Computed values

Cs₃PuSe₆Y₂ (space group C2/m)
functional: r2SCAN+rVV10 shifted to the HSE06 gap
calculated absorption onset relative to the band gap: 0.68 eV
direct optical absorption onset E_onset at 10 μm⁻¹: 4.12 eV
direct absorption coefficient at 589 nm: 0.00 per μm
theoretical maximum power conversion efficiency of a 0.5 μm thick solar cell from direct absorption: 3.3 %